Simulation summary

[rev-vdW-DF2] bare β-Mo2N(001), ordered monolayer of the amine C8H19N (R-NH2 → RNH2*, R = octyl), 3.69 molecules per nm², 2 per cell (remark: this kind of calculation missed its lab check; r2SCAN+rVV10's magnetism here may be an artefact; such tilts were far too large): tail tilt ⟨θ⟩ from the surface normal = 53 degrees